Relaxed structures from a DFT study of F on O's site next to Y on Zr's site in HfZrO4 (Pc)

They can include metastable forms and reference structures, such as a clean host or a free molecule. Learned potentials proposed many of the starting structures, and made any amorphous part.

A periodic cell (FHf24O95YZr23, charge -2), relaxed in r2SCAN:
144
Lattice="-5.2808 -10.1022 5.078 -5.2348 5.0511 -10.1561 5.2962 -5.0511 -10.1561" pbc="T T T"
Zr -0.086 -1.182 -17.765
O -1.356 -4.875 -16.551
O -1.353 0.18 -16.507
O -0.68 -2.208 -15.971
Hf 0.198 -3.952 -15.395
Hf -2.412 -6.224 -15.238
Hf -2.405 -1.172 -15.237
O -3.805 -5.245 -13.973
O -1.182 -4.789 -14.039
O -3.826 -0.212 -13.973
O -1.239 0.257 -13.999
F 0.88 -2.705 -13.839
O -1.943 -2.198 -13.458
O -4.537 -7.933 -13.414
O -1.895 -7.185 -13.432
O -4.562 -2.902 -13.406
Zr -2.736 -8.886 -12.691
Zr -5.384 -6.238 -12.688
Zr -0.089 -6.076 -12.673
Zr -2.758 -3.861 -12.707
Zr -2.745 1.175 -12.706
Zr 2.41 -3.911 -12.58
Y -0.119 -1.195 -12.604
O -4.018 -10.29 -11.41
O -1.397 -9.927 -11.405
O -4.024 -5.242 -11.414
O -1.42 -4.903 -11.406
O 3.942 -4.86 -11.406
O -4.005 -0.189 -11.436
O -1.389 0.244 -11.367
O 1.402 -5.49 -11.314
O -3.333 -7.902 -10.88
O -3.335 -2.859 -10.87
O -5.961 -2.194 -10.861
O -3.317 2.198 -10.858
O -0.691 -7.253 -10.841
O -5.951 -7.236 -10.846
O 1.956 -2.836 -10.829
O -0.735 -2.193 -10.689
Hf 0.236 -3.918 -10.25
Hf 0.192 -8.925 -10.154
Hf -5.062 -3.883 -10.17
Hf -5.056 1.163 -10.182
Hf -2.45 -11.305 -10.139
Hf -5.069 -8.94 -10.139
Hf 2.888 -6.258 -10.13
Hf -2.434 -6.242 -10.146
Hf -2.423 -1.179 -10.139
O -3.77 -10.21 -8.911
O -1.173 -9.921 -8.883
O -3.823 -5.244 -8.889
O 1.455 -5.248 -8.863
O -6.448 -4.851 -8.889
O 4.096 -4.865 -8.887
O -1.193 -4.85 -8.9
O -3.837 -0.191 -8.917
O -6.462 0.186 -8.924
O -1.174 0.196 -8.876
O -4.557 -2.898 -8.351
O -7.199 -2.169 -8.351
O -4.562 2.159 -8.366
O -1.964 -12.269 -8.311
O -4.561 -7.917 -8.321
O 0.695 -7.942 -8.322
O -7.196 -7.183 -8.301
O -1.921 -7.205 -8.32
O 3.354 -7.227 -8.301
O 0.722 -2.886 -8.319
O -1.97 -2.124 -8.261
Zr -5.413 -1.204 -7.673
Zr -2.755 1.178 -7.658
Zr -0.16 -11.308 -7.617
Zr -2.759 -8.911 -7.602
Zr 2.466 -8.924 -7.639
Zr -5.394 -6.216 -7.602
Zr -0.131 -6.205 -7.629
Zr -8.03 -3.873 -7.616
Zr -2.759 -3.869 -7.618
Zr 2.485 -3.867 -7.618
Zr -0.132 -1.206 -7.618
O -4.014 -0.226 -6.403
O 1.25 -10.3 -6.341
O -3.944 -10.223 -6.265
O -1.359 -9.89 -6.33
O -9.272 -5.244 -6.336
O -4.02 -5.209 -6.327
O 1.244 -5.238 -6.329
O -1.381 -4.852 -6.342
O -6.652 -4.841 -6.33
O -1.397 0.2 -6.336
O -3.341 2.188 -5.901
O -0.695 -12.276 -5.762
O -3.34 -7.861 -5.776
O 1.923 -7.918 -5.798
O -5.952 -7.212 -5.766
O -0.699 -7.221 -5.77
O -8.597 -2.861 -5.786
O -3.32 -2.86 -5.77
O 1.94 -2.869 -5.766
O -5.963 -2.174 -5.81
O -0.691 -2.187 -5.77
Hf 0.192 -13.983 -5.085
Hf -2.43 -11.241 -5.058
Hf -5.068 -8.908 -5.06
Hf 0.194 -8.922 -5.089
Hf -7.704 -6.216 -5.086
Hf -2.443 -6.199 -5.072
Hf 0.191 -3.878 -5.072
Hf -2.432 -1.16 -5.075
Hf -5.06 -3.831 -5.044
O -3.861 -0.145 -3.876
O -3.826 -10.284 -3.776
O -1.198 -9.904 -3.805
O -9.08 -5.228 -3.811
O -3.839 -5.233 -3.799
O -6.459 -4.841 -3.803
O -1.206 -4.846 -3.816
O -1.182 0.15 -3.829
O -7.195 -7.213 -3.279
O -1.95 -7.208 -3.251
O 0.703 -2.888 -3.261
O -4.545 -2.838 -3.251
O -1.932 -12.261 -3.238
O -4.574 -7.93 -3.236
O -1.937 -2.155 -3.248
Zr -2.789 -8.913 -2.516
Zr -5.43 -6.223 -2.533
Zr -0.157 -6.229 -2.549
Zr -2.809 -3.837 -2.519
Zr -0.147 -1.17 -2.547
O -1.413 -9.916 -1.252
O -4.055 -5.261 -1.259
O -1.399 -4.883 -1.282
O -4.046 -10.3 -1.242
O -3.355 -7.921 -0.694
O -5.988 -7.243 -0.693
O -0.707 -2.211 -0.734
O -3.294 -2.968 -0.621
Hf -2.457 -11.282 0.011
Hf -5.114 -8.942 0.007
Hf -2.474 -6.215 -0.02
O -3.838 -10.291 1.271
O -3.859 -5.268 1.268
O -4.598 -7.956 1.835
